Relaxed structures from a DFT study of O on As's site at the Ga core of the perfect 60° dislocation in GaAs (F-43m)

They can include metastable forms and reference structures, such as a clean host or a free molecule. Learned potentials proposed many of the starting structures, and made any amorphous part.

The defect in the dipole's cell (As287Ga288O, charge -1), relaxed in r2SCAN:
576
Lattice="18.9511 -19.7375 -0.8986 22.6495 19.7375 0.508 0 0 16.0337" pbc="T T T"
As 24.801 -0.429 -0.221
As 23.013 -3.711 0.011
Ga 18.337 -2.883 -0.003
Ga 25.318 -2.861 0.013
Ga 23.175 -6.172 0.137
As 16.101 -3.759 0.083
As 20.632 -16.86 0.196
Ga 15.998 -16.044 0.198
Ga 23.015 -16.024 0.199
As 23.183 -13.557 0.229
Ga 18.554 -12.751 0.25
Ga 25.55 -12.758 0.247
As 25.607 -10.267 0.226
Ga 20.914 -9.458 0.215
As 20.867 -6.998 0.159
As 27.965 -6.898 0.202
Ga 16.266 -6.2 0.218
As 30.357 -3.379 0.173
As 16.243 -13.599 0.311
As 18.607 -10.296 0.259
Ga 27.954 -9.418 0.267
Ga 30.308 -5.937 0.266
Ga 14.065 -9.491 0.376
As 14.011 -7.068 0.384
Ga 11.649 -3.022 0.412
Ga 32.92 -2.592 0.398
As 11.143 -0.647 0.382
As 11.783 -10.301 0.503
Ga 9.475 -6.37 0.62
As 40.448 -0.44 0.64
As 33.623 -0.156 0.56
Ga 35.988 0.41 0.638
As 7.163 -7.05 0.728
As 9.474 -3.988 0.741
As 36.295 2.861 0.738
Ga 5.175 -2.856 0.872
Ga 34.463 7.027 0.946
Ga 1.208 0.438 1.034
As 5.718 -0.439 1.065
Ga 8.141 0.331 1.062
As 8.822 2.746 1.134
As 32.113 6.465 1.09
Ga 30.272 0.827 1.223
As 11.314 6.009 1.25
Ga 29.807 10.279 1.172
As 29.733 3.204 1.318
Ga 11.359 3.457 1.266
Ga 13.652 6.932 1.329
Ga 27.527 7.125 1.314
As 13.656 9.455 1.273
As 27.505 9.535 1.296
Ga 16.002 10.282 1.347
As 16.066 12.772 1.338
Ga 25.33 13.596 1.345
Ga 25.464 3.73 1.434
As 18.405 6.153 1.417
As 25.303 6.183 1.386
Ga 20.713 6.98 1.42
As 20.67 9.442 1.382
Ga 22.974 10.28 1.364
As 23.029 12.738 1.379
Ga 18.429 13.56 1.385
As 18.633 16.021 1.434
As 25.508 16.046 1.413
As 14.449 -0.544 1.546
As 16.255 2.835 1.471
As 23.218 2.861 1.534
Ga 18.56 3.685 1.507
Ga 21.006 16.862 1.45
Ga 31.826 4.199 1.558
Ga 16.679 0.385 1.673
As 21.363 -0.44 1.762
As 28.241 -0.315 1.819
Ga 23.623 0.417 1.752
As 19.519 -3.719 2.024
Ga 21.796 -2.882 1.986
As 26.606 -3.645 2.058
Ga 14.935 -2.932 2.07
Ga 28.937 -2.697 2.091
As 17.123 -16.879 2.195
Ga 19.481 -16.026 2.186
As 19.688 -13.569 2.246
Ga 22.023 -12.737 2.229
As 22.083 -10.271 2.221
Ga 24.416 -9.45 2.219
As 17.417 -7.019 2.223
As 24.385 -6.976 2.156
Ga 19.695 -6.174 2.156
Ga 26.712 -6.119 2.179
Ga 15.165 -12.741 2.335
As 29.118 -10.305 2.289
Ga 17.474 -9.466 2.27
As 31.477 -6.862 2.295
As 15.189 -10.305 2.368
Ga 12.872 -6.27 2.407
Ga 33.848 -6.065 2.414
As 12.754 -3.857 2.395
As 34.006 -3.565 2.434
Ga 10.641 -9.528 2.538
Ga 36.454 -2.852 2.536
Ga 32.344 0.684 2.534
As 10.616 -7.128 2.594
As 37.009 -0.435 2.65
Ga 39.367 0.414 2.653
Ga 6.075 -6.207 2.76
Ga 8.467 -3.095 2.789
Ga 35.403 3.783 2.824
As 6.165 -3.776 2.852
As 35.519 6.202 2.943
As 2.284 -0.414 3.033
As 9.058 -0.728 3.089
Ga 4.658 0.434 3.069
As 5.2 2.864 3.098
As 33.141 2.992 3.057
Ga 7.65 3.624 3.132
As 7.757 6.117 3.157
Ga 10.137 6.902 3.231
Ga 30.947 7.162 3.164
As 30.953 9.553 3.174
As 12.671 2.708 3.31
As 28.67 6.366 3.31
Ga 12.488 10.342 3.252
Ga 26.382 10.33 3.316
As 26.422 12.76 3.341
Ga 13.152 0.236 3.429
Ga 14.994 3.639 3.431
Ga 28.676 3.963 3.352
As 14.879 6.127 3.359
As 21.879 6.158 3.435
Ga 17.209 6.969 3.407
Ga 24.158 7.003 3.393
As 17.181 9.448 3.36
As 24.11 9.455 3.366
Ga 19.512 10.263 3.385
As 19.576 12.728 3.389
Ga 21.905 13.562 3.393
As 22.107 16.02 3.445
Ga 24.44 16.891 3.434
As 19.77 2.857 3.539
As 26.544 2.917 3.495
Ga 22.048 3.701 3.522
As 17.9 -0.446 3.727
Ga 20.161 0.408 3.727
Ga 27.043 0.502 3.748
As 24.815 -0.423 3.808
As 23.017 -3.706 4.021
Ga 18.338 -2.882 4.007
Ga 25.323 -2.859 4.019
Ga 23.179 -6.169 4.145
As 16.101 -3.756 4.093
As 20.614 -16.854 4.184
Ga 16.089 -16.047 4.244
Ga 23.004 -16.024 4.196
As 23.178 -13.557 4.233
As 25.602 -10.271 4.233
Ga 20.921 -9.453 4.224
As 20.871 -6.993 4.168
As 27.957 -6.91 4.207
Ga 16.267 -6.197 4.228
As 30.331 -3.414 4.169
As 16.261 -13.591 4.322
Ga 25.546 -12.762 4.253
Ga 18.565 -12.745 4.262
As 18.616 -10.289 4.268
Ga 27.95 -9.427 4.273
Ga 30.297 -5.964 4.267
Ga 14.066 -9.486 4.39
As 14.011 -7.063 4.395
Ga 11.651 -3.022 4.421
As 11.145 -0.647 4.391
As 11.781 -10.292 4.521
Ga 32.868 -2.697 4.451
Ga 9.478 -6.373 4.63
As 40.449 -0.437 4.643
As 33.42 -0.264 4.564
Ga 35.857 0.43 4.62
As 7.161 -7.039 4.747
As 9.477 -3.99 4.75
As 36.426 2.856 4.797
Ga 5.179 -2.862 4.885
Ga 1.208 0.444 5.039
Ga 34.43 7.041 4.974
As 5.722 -0.444 5.074
Ga 8.144 0.329 5.07
As 8.821 2.746 5.142
Ga 32.11 3.964 5.087
As 32.118 6.356 5.103
Ga 29.801 10.294 5.21
As 29.868 3.15 5.276
Ga 11.358 3.456 5.273
As 11.314 6.009 5.257
Ga 13.651 6.933 5.335
Ga 27.534 7.113 5.331
As 13.655 9.456 5.277
As 27.506 9.526 5.312
Ga 15.998 10.292 5.344
As 16.058 12.786 5.326
As 18.407 6.152 5.428
As 25.3 6.192 5.407
Ga 20.716 6.978 5.435
As 20.671 9.44 5.393
Ga 22.976 10.277 5.378
As 23.032 12.735 5.39
Ga 18.425 13.562 5.389
Ga 25.332 13.595 5.363
As 18.627 16.023 5.433
As 25.51 16.045 5.425
As 16.26 2.836 5.482
Ga 18.566 3.686 5.521
Ga 25.425 3.744 5.492
Ga 21.001 16.864 5.453
As 14.451 -0.543 5.556
As 23.195 2.858 5.56
Ga 16.681 0.386 5.686
As 21.359 -0.442 5.777
As 28.26 -0.359 5.803
Ga 23.617 0.416 5.769
As 19.521 -3.718 6.034
Ga 21.798 -2.883 5.997
As 26.607 -3.651 6.069
Ga 14.936 -2.93 6.08
Ga 28.957 -2.764 6.117
Ga 30.252 0.901 6.053
As 17.186 -16.887 6.231
Ga 19.52 -16.024 6.207
Ga 22.03 -12.733 6.24
As 22.088 -10.268 6.231
Ga 24.419 -9.449 6.228
As 17.419 -7.017 6.232
As 24.388 -6.974 6.166
Ga 19.697 -6.172 6.165
Ga 26.716 -6.129 6.189
As 19.699 -13.566 6.258
Ga 15.171 -12.737 6.343
As 29.115 -10.311 6.297
Ga 17.478 -9.463 6.278
As 31.474 -6.876 6.3
As 15.195 -10.302 6.378
Ga 12.871 -6.27 6.418
Ga 33.853 -6.107 6.431
As 12.754 -3.857 6.405
As 34.016 -3.625 6.455
Ga 36.452 -2.86 6.538
Ga 10.636 -9.527 6.553
As 10.614 -7.128 6.608
As 36.96 -0.428 6.614
Ga 39.347 0.415 6.64
Ga 32.569 0.704 6.695
Ga 6.077 -6.215 6.784
Ga 8.467 -3.098 6.798
Ga 35.445 3.776 6.836
As 6.166 -3.782 6.867
As 35.53 6.2 6.948
As 2.291 -0.409 7.033
As 33.164 3.059 7.027
As 9.057 -0.73 7.098
Ga 4.662 0.439 7.072
As 5.192 2.869 7.099
Ga 7.645 3.624 7.137
Ga 30.984 7.11 7.142
As 7.754 6.116 7.164
Ga 10.135 6.898 7.239
As 30.963 9.512 7.179
As 12.668 2.707 7.318
Ga 28.757 3.917 7.312
As 28.703 6.325 7.303
Ga 12.485 10.332 7.26
Ga 26.39 10.314 7.336
Ga 13.147 0.235 7.436
Ga 14.99 3.639 7.439
As 14.876 6.127 7.366
Ga 17.204 6.973 7.411
Ga 24.163 7.003 7.418
As 17.175 9.452 7.361
As 24.112 9.455 7.383
Ga 19.507 10.263 7.39
As 19.573 12.727 7.39
As 26.424 12.749 7.356
Ga 21.901 13.564 7.397
As 22.105 16.022 7.447
Ga 24.438 16.898 7.438
As 26.597 2.911 7.495
As 21.884 6.157 7.452
As 19.775 2.858 7.56
Ga 22.054 3.699 7.557
As 17.904 -0.445 7.74
Ga 20.168 0.409 7.745
As 24.831 -0.432 7.814
Ga 27.058 0.492 7.773
As 23.021 -3.706 8.031
Ga 18.339 -2.88 8.017
Ga 25.331 -2.869 8.037
As 16.103 -3.756 8.102
As 20.634 -16.855 8.207
Ga 23.015 -16.023 8.211
As 23.181 -13.556 8.245
As 25.603 -10.271 8.243
Ga 20.924 -9.452 8.234
As 20.873 -6.991 8.177
As 27.958 -6.915 8.218
Ga 16.267 -6.197 8.237
Ga 23.182 -6.169 8.156
As 30.343 -3.433 8.194
Ga 16.118 -16.043 8.257
As 16.269 -13.588 8.331
Ga 25.547 -12.761 8.263
Ga 18.571 -12.743 8.272
As 18.619 -10.287 8.277
Ga 27.951 -9.431 8.283
Ga 30.303 -5.983 8.279
Ga 14.065 -9.488 8.399
As 14.012 -7.065 8.404
Ga 11.648 -3.025 8.431
As 11.142 -0.65 8.401
As 11.783 -10.302 8.529
Ga 32.892 -2.746 8.465
Ga 9.474 -6.376 8.64
As 40.452 -0.439 8.627
As 33.535 -0.334 8.647
Ga 35.938 0.426 8.649
As 7.168 -7.075 8.761
As 9.473 -3.993 8.76
As 36.464 2.856 8.81
Ga 5.176 -2.852 8.89
Ga 1.213 0.445 9.035
Ga 34.439 7.027 8.982
As 5.72 -0.436 9.081
Ga 8.143 0.331 9.078
As 8.817 2.747 9.149
Ga 32.123 3.948 9.066
As 32.13 6.338 9.113
Ga 29.823 10.246 9.225
As 29.892 3.116 9.302
Ga 11.355 3.456 9.281
As 11.311 6.008 9.265
Ga 13.649 6.93 9.344
Ga 27.573 7.06 9.34
As 13.654 9.451 9.287
As 27.524 9.486 9.32
As 16.063 12.764 9.344
As 18.401 6.155 9.434
As 25.323 6.176 9.419
Ga 20.708 6.981 9.442
As 20.665 9.443 9.399
Ga 16 10.278 9.356
Ga 22.969 10.282 9.385
As 23.026 12.74 9.396
Ga 18.426 13.554 9.393
Ga 25.326 13.603 9.365
As 18.632 16.015 9.432
As 25.507 16.052 9.429
As 16.252 2.835 9.489
Ga 18.556 3.688 9.529
Ga 25.502 3.729 9.524
Ga 21.004 16.863 9.458
As 14.445 -0.546 9.563
As 23.25 2.86 9.577
Ga 16.673 0.385 9.692
As 21.386 -0.435 9.787
As 28.294 -0.36 9.825
Ga 23.655 0.417 9.794
As 19.525 -3.715 10.042
Ga 21.803 -2.879 10.008
As 26.614 -3.653 10.085
Ga 14.933 -2.934 10.088
Ga 28.967 -2.767 10.14
Ga 30.315 0.864 10.093
Ga 19.523 -16.023 10.224
As 22.088 -10.268 10.241
Ga 24.42 -9.449 10.238
As 17.42 -7.017 10.241
As 24.389 -6.974 10.176
Ga 19.698 -6.171 10.173
Ga 26.719 -6.129 10.201
As 17.19 -16.886 10.254
As 19.699 -13.565 10.271
Ga 22.03 -12.733 10.251
As 29.115 -10.312 10.308
Ga 17.478 -9.464 10.286
As 31.476 -6.882 10.316
Ga 15.168 -12.741 10.35
As 15.195 -10.305 10.386
Ga 12.869 -6.276 10.427
Ga 33.857 -6.122 10.445
As 12.752 -3.862 10.414
As 34.032 -3.643 10.477
Ga 36.472 -2.878 10.544
Ga 10.634 -9.535 10.557
As 10.611 -7.135 10.615
As 37.048 -0.46 10.61
Ga 39.399 0.411 10.643
Ga 32.64 0.682 10.715
Ga 6.074 -6.208 10.776
Ga 8.464 -3.095 10.805
Ga 35.462 3.762 10.836
As 6.162 -3.776 10.868
As 2.283 -0.408 11.039
As 33.185 3.045 11.008
As 35.533 6.191 10.961
As 9.055 -0.728 11.107
Ga 4.657 0.44 11.08
As 5.197 2.869 11.114
Ga 7.648 3.624 11.149
As 7.755 6.116 11.174
Ga 10.135 6.897 11.249
Ga 31.019 7.03 11.185
As 30.979 9.453 11.205
As 12.666 2.707 11.326
As 28.731 6.274 11.329
Ga 12.486 10.328 11.271
Ga 26.383 10.322 11.316
As 26.421 12.755 11.35
Ga 13.147 0.236 11.445
Ga 14.987 3.64 11.448
Ga 28.878 3.857 11.433
As 14.875 6.127 11.375
Ga 17.203 6.971 11.422
Ga 24.161 7 11.414
As 17.175 9.449 11.375
As 24.109 9.454 11.381
Ga 19.506 10.265 11.4
As 19.571 12.729 11.401
Ga 21.899 13.566 11.406
Ga 24.437 16.898 11.447
As 26.675 2.9 11.538
Ga 22.054 3.699 11.548
As 21.881 6.157 11.451
As 22.105 16.024 11.455
As 19.773 2.858 11.556
As 17.898 -0.447 11.74
Ga 20.159 0.408 11.74
As 24.882 -0.419 11.837
Ga 27.141 0.478 11.844
As 23.025 -3.702 12.039
Ga 18.337 -2.883 12.024
As 16.1 -3.759 12.109
Ga 25.336 -2.861 12.052
As 20.634 -16.856 12.223
Ga 23.016 -16.023 12.224
Ga 20.92 -9.453 12.244
As 20.873 -6.992 12.185
As 27.961 -6.91 12.23
Ga 16.264 -6.201 12.245
Ga 23.182 -6.166 12.165
As 30.354 -3.425 12.212
Ga 16.101 -16.048 12.278
As 16.259 -13.597 12.34
As 23.183 -13.556 12.255
Ga 25.549 -12.76 12.273
Ga 18.564 -12.747 12.284
As 18.614 -10.292 12.286
As 25.605 -10.27 12.253
Ga 27.952 -9.427 12.293
Ga 30.307 -5.971 12.29
Ga 14.065 -9.494 12.407
As 14.01 -7.07 12.413
Ga 11.648 -3.023 12.437
As 11.141 -0.649 12.409
As 11.781 -10.298 12.536
Ga 32.913 -2.739 12.479
Ga 9.474 -6.373 12.645
As 40.463 -0.44 12.649
As 33.643 -0.345 12.633
Ga 36.008 0.392 12.619
As 7.163 -7.054 12.754
As 9.473 -3.99 12.767
As 36.448 2.828 12.815
Ga 5.174 -2.854 12.897
Ga 34.434 7.037 12.99
As 5.714 -0.437 13.089
Ga 8.139 0.331 13.087
Ga 1.217 0.443 13.051
As 8.819 2.746 13.159
Ga 32.274 3.777 13.179
As 32.173 6.219 13.167
Ga 29.812 10.275 13.2
Ga 11.356 3.456 13.291
As 11.312 6.008 13.275
Ga 27.542 7.103 13.301
As 13.654 9.454 13.3
As 27.511 9.518 13.301
As 18.403 6.154 13.442
As 25.311 6.174 13.411
Ga 13.649 6.932 13.355
Ga 20.711 6.981 13.447
As 20.667 9.444 13.407
Ga 16 10.279 13.371
Ga 22.971 10.282 13.388
As 23.027 12.74 13.403
As 16.064 12.766 13.363
Ga 18.427 13.555 13.407
Ga 25.328 13.598 13.369
As 18.638 16.016 13.45
As 25.505 16.049 13.437
As 16.254 2.836 13.495
As 30 3.047 13.468
Ga 18.559 3.687 13.532
Ga 25.478 3.719 13.51
Ga 21.009 16.863 13.469
As 14.448 -0.544 13.571
As 23.227 2.857 13.564
Ga 16.678 0.386 13.698
As 21.36 -0.445 13.778
Ga 23.621 0.411 13.773
As 28.437 -0.309 13.871
As 19.516 -3.726 14.049
Ga 21.794 -2.887 14.012
As 26.618 -3.641 14.092
Ga 14.935 -2.931 14.095
Ga 28.963 -2.721 14.145
Ga 19.516 -16.025 14.237
As 22.087 -10.269 14.249
Ga 24.419 -9.447 14.246
As 17.408 -7.037 14.248
As 24.39 -6.973 14.184
Ga 19.688 -6.184 14.181
Ga 26.717 -6.117 14.21
As 17.178 -16.891 14.266
As 19.698 -13.568 14.278
Ga 22.03 -12.734 14.259
As 29.117 -10.307 14.317
Ga 17.454 -9.491 14.294
As 31.476 -6.868 14.33
Ga 15.114 -12.805 14.357
As 15.166 -10.351 14.392
Ga 12.871 -6.27 14.433
As 12.753 -3.857 14.42
Ga 33.856 -6.108 14.463
As 34.041 -3.626 14.492
Ga 32.785 0.962 14.545
O 33.408 2.898 14.467
Ga 10.638 -9.523 14.56
As 10.614 -7.125 14.622
Ga 36.48 -2.861 14.559
As 37.042 -0.443 14.647
Ga 39.391 0.404 14.662
Ga 30.388 0.891 14.723
Ga 35.168 3.614 14.746
Ga 6.074 -6.207 14.781
Ga 8.465 -3.095 14.813
As 6.162 -3.775 14.876
As 35.455 6.081 14.949
As 9.054 -0.727 15.114
As 2.282 -0.411 15.056
Ga 4.656 0.438 15.093
As 5.199 2.867 15.124
Ga 30.959 7.105 15.105
Ga 7.649 3.624 15.158
As 7.757 6.117 15.183
As 30.968 9.511 15.178
As 12.669 2.708 15.334
Ga 28.766 4.025 15.305
As 28.664 6.406 15.317
Ga 10.137 6.9 15.258
Ga 12.486 10.338 15.282
Ga 26.384 10.318 15.324
As 14.877 6.127 15.384
Ga 17.206 6.97 15.431
Ga 24.162 7.005 15.412
As 17.178 9.449 15.386
As 24.109 9.456 15.387
Ga 19.509 10.264 15.409
As 19.574 12.729 15.413
As 26.422 12.753 15.358
Ga 21.902 13.565 15.416
Ga 13.15 0.236 15.453
As 26.645 2.888 15.499
Ga 14.99 3.639 15.455
Ga 22.048 3.697 15.546
As 21.882 6.157 15.457
As 22.105 16.023 15.47
Ga 24.437 16.895 15.457
As 19.77 2.857 15.562
As 17.902 -0.447 15.75
Ga 20.164 0.408 15.747
Ga 27.056 0.419 15.766
